Simulation summary

Compound	Symmetry	System	Method	Remark	Result	experiment
monoclinic ordered In0.5Ga0.5N	Cm	+0.5% uniaxial strain along [010]	DFT-PBE	-	volume 13.8 Å³/atom	-
cubic barium aluminum tantalate	Fm-3m	started as Fm-3m	MACE-MPA-0 (machine-learned potential)	-	incompressibility 160 GPa	-
Hf5CN4	R-3m	+3% biaxial strain in the (0001) plane, other dimensions held	DFT-PBEsol	-	density of states N(E) averaged over approximately EF ± 0.2 eV 0.307 states/eV per atom	-
TiTaGe2Si2	F222	-1.6% biaxial strain in the (001) plane	MACE-MPA-0 (machine-learned potential)	-	total energy per atom referenced to zero strain 8.690 meV per atom; direction-averaged in-plane stress σip (positive for tension) -5.802 GPa	-
hexagonal ordered W0.5Mo0.5SSe	P-6m2	at 8 GPa	SevenNet-l3i5+D3(BJ) (machine-learned potential)	-	volume 16.9 Å³/atom	-
hexagonal LaPt5	P6/mmm	+1.6% uniaxial strain along [1-100], other dimensions held	DFT-PBEsol	-	total energy per atom referenced to zero strain 3.955 meV per atom; uniaxial stress (tension positive) 4.406 GPa	-
tetragonal CdTeMoO6	P-421m	+2.4% biaxial strain in the (001) plane, other dimensions held	HSE06@PBE	doubtful: the step to a band edge, which was taken from another method's bands, may not hold here	calculated band-gap energy 4.65 eV	unstrained CdTeMoO6 (tetragonal, P-421m): band gap 3.59 eV
ordered Hf0.5Zr0.5Se2	-	2D sheet	PET-MAD-S 1.6 (machine-learned potential)	-	lowest zone-center optical phonon frequency (negative if imaginary) 55.96 cm^-1	-